Computed values

LiAg3 (space group I4/mmm) was studied in DFT (r2SCAN), where its energy of formation equals -0.12 eV/atom.